## Tl2Na4CSe (R-3m, rhombohedral)
PBE results
cell parameter a: 4.552 Å
c lattice constant: 34.30 Å
volumetric mass density: 4.787 g/cc
mean nearest-neighbour (NN) spacing: 2.886 Å